Simulation summary

C (carbon), Mo interstitial migration, diamond-cubic, q=0 by r²SCAN (remark: At the highest saddle the closed shell isn't the lowest electronic state) → migration barrier (in all three dimensions) 4.21 eV
YSc2AlC [P4/mmm], (101) surface, ending in half a plane of YSc over ScAlC by r²SCAN → work function 2.21 eV
LaAu2GaSn (001) [P4/nmm], a half layer of Au termination above Sn by r²SCAN → work function 4.36 eV
LaPd5Si2 (011) [Immm], Pd termination above Si by r²SCAN → work function 4.39 eV
MnIr1−xPdx (x = 0.25) [P4/mmm], configurationally random alloy by r²SCAN → volume 13.9 Å³/atom
BaLa2Sc2O7 [P42/mnm], F on O's site, site 8j at 0.3 0.3 0.29, in the growth that favours it most by r2SCAN with HSE06 band edges (remark: further charges may be stable) → formation energy with Fermi level at valence band top (charge +1) -3.74 eV, formation energy with Fermi level at valence band top (charge -1) 5.76 eV
4H-silicon carbide, Cl(C)–H(i) center by HSE06 (remark: Cl_C–H_i(+4) may not be converged) → metastable transition level above valence band (+4/+3) 1.64 eV, metastable transition level below conduction band (+4/+3) 1.50 eV
CdGa4Sb4Se (11-20) [R3m], CdGa4Sb4Se termination above CdGa4Sb4Se, from the bulk band edges by HSE06 → electron affinity 4.04 eV
K-phase YSiO2N [C2/c], C on O's site, site 8f at 0.16 0.48 0.7, in the growth that favours it most by r2SCAN with HSE06 band edges (remark: By its imaginary polar vibration the perfect crystal would distort at 0 K, and these numbers are for the undistorted form) → formation energy with Fermi level at valence band top (charge +4) -4.30 eV, formation energy with Fermi level at valence band top (charge +3) -2.90 eV, formation energy with Fermi level at valence band top (charge +2) -1.31 eV, formation energy with Fermi level at valence band top (charge +1) 0.97 eV, formation energy with Fermi level at valence band top (charge -1) 6.89 eV, formation energy with Fermi level at valence band top (charge -2) 9.90 eV
zinc-blende AlAs [F-43m], O on As's site next to a vacancy of Al by HSE06 (remark: shallow levels aren't counted) → highest stable charge 1 e, lowest stable charge -2 e
PtTiTe2 [P2_1/c] by HSE06 → computed layer band gap 0.89 eV
HoFe2Ge2 [I4/mmm], (001) surface, ending in Ge over 2 Fe by r²SCAN → work function 4.60 eV
As2Te0.333Se2.667 [C2/m], configurationally random alloy by HSE06 → computed band gap 1.00 eV
DyTiGe [P4/nmm], Mg at infinite dilution by r²SCAN (remark: it replaces Ti) → heat of solution at saturation 0.72 eV, change of volume 2.4 Å³ per solute atom
MnCrSe4 [C2/m] by r2SCAN+rVV10 → net moment 0.88 μB/atom
HfSnS3 [Pnma], point defect Hf(i) by r2SCAN+rVV10 with HSE06 band edges (remark: further charges may be stable) → zero phonon line (electron capture at charge +4) 0.85 eV, relaxation energy (electron capture at charge +4) 0.28 eV, mean phonon energy (electron capture at charge +4) 22 meV, lower bound on the Huang Rhys factor (electron capture at charge +4) 12.6, classical barrier to nonradiative capture (electron capture at charge +4) 0.29 eV, emission peak if radiative (electron capture at charge +4) 0.57 eV